When NaAg3ZrSe4 [P-43m] (ε_biax = +1% in the (111) plane) is calculated with PET-OMAD-S (machine-learned potential), the volume is 27.0 Å³/atom.
When PbSnSe2 [P4/mmm] (ε_biax = +1.6% in the (001) plane) is calculated with PET-OMAD-S (machine-learned potential), the energy relative to the unstrained cell is 5.484 meV/atom and the mean in-plane stress, positive in tension is 1.940 GPa.
When BaZnSi2N4 [I-4] is calculated with vdW-DF, the electron effective mass is 0.32 m_e.
We ran AM05 on La2AgSn3 [Cm] and found that its density of states within about 0.2 eV of the Fermi level is 0.586 states/eV per atom.
We ran PBEsol on magnesium carbodiimide [P6_3/mmc] and found that its volume is 10.8 Å³/atom.
When PdNO2F6 [Cmmm] (at 1.5 GPa) is calculated with HSE06+D3(BJ), the volume is 12.4 Å³/atom.
We ran vdW-DF2 on monoclinic gallium sesquioxide (uniaxial [100] strain of -0.8%) and found that its energy relative to the unstrained cell is 0.350 meV/atom and its uniaxial stress, positive in tension is -1.083 GPa.
When TlPbGaH6 [P3m1] is calculated with PBEsol, the formation energy is 0.28 eV/atom.
When LiInO2 [I41/amd] is calculated with r2SCAN, the theoretical smallest direct gap is 3.208 eV.
When NaTaN2 [I-42d] is calculated with PET-MAD-S 1.6 (machine-learned potential), the shear modulus (Hill average) is 32.60 GPa, the Young's modulus (Hill average) is 83.19 GPa, the elastic constant C11 is 110.2 GPa, the elastic constant C12 is 29.77 GPa, the elastic constant C13 is 51.41 GPa and the elastic constant C33 is 73.74 GPa.
When BaSnF6 [Fm-3m] (-0.8% biaxial strain in the (001) plane) is calculated with PBEsol, the lowest optical phonon at the zone centre (negative if imaginary) is -37.53 cm⁻¹, the mean electronic relative permittivity is 1.899, the long-wavelength refractive index (mean over directions) is 1.378 and the birefringence (extraordinary less ordinary index) is -0.002.
When RhNiCu [P3m1] is calculated with MVS, the theoretical band gap is 0.00 eV.
When BaSrIn2O6 [Fm-3m] is calculated with PBEsol, the density of states within about 0.4 eV of the Fermi level is 0.824 states/eV per atom, the shear modulus (Hill average) is 50.45 GPa, the Young's modulus (Hill average) is 131.7 GPa, the highest zone-centre vibration of the computed cell is 678.5 cm⁻¹, the Poisson's ratio (Hill average) is 0.306 and the longitudinal speed of sound in a polycrystal is 5.356 km/s.
When HfSnPt2Se8 [P2/m] is calculated with HSE06+D3(BJ), the theoretical band gap is 0.50 eV.
We ran GW (G₀W₀@HSE06) on MgHgBe2Te4 [P3m1] (with the lattice vectors of CdHgBe2Te4) and found that its theoretical band gap is 1.92 eV.
When ZnBiAsSe [R3m] is calculated with PET-OMat-S (machine-learned potential), the formation energy is -0.25 eV/atom.
We ran HSE06 on YInCO [R-3m] and found that its theoretical smallest direct gap is 1.265 eV.
When Ti2CuAl9 [P-3m1] is calculated with LDA, the density of states within about 0.4 eV of the Fermi level is 0.413 states/eV per atom.
When KBaBi [F-43m] is calculated with r2SCAN (remark: doubtful), the hole mass (harmonic mean over directions) is 1.118 m_e.
When Cs2Na3LiSbAs [Pm] is calculated with PBEsol, the electron effective mass is 0.11 m_e.
We ran r2SCAN on RuNiSn4 [R-3m] and found that its density is 8.527 g/cm³, its mean distance to the nearest neighbour is 2.706 Å, its lattice constant a is 4.435 Å, its lattice constant c is 21.77 Å and its mean distance from the Ru site to its 8 nearest neighbours is 2.727 Å.
When Lu3Ru2In [P4/mmm] is calculated with HISS, the volume is 20.5 Å³/atom.
We ran MACE-MPA-0 (machine-learned potential) on Sc3Al2AgSe8 [R3m] and found that its lowest optical phonon at the zone centre (negative if imaginary) is 51.47 cm⁻¹.
We ran PET-OMat-S (machine-learned potential) on MgCd2Zn2S5 [Imm2] ((001) plane strained biaxially by +1%, remaining dimensions unchanged) (remark: without LO-TO splitting) and found that its highest zone-center phonon is 362 cm-1.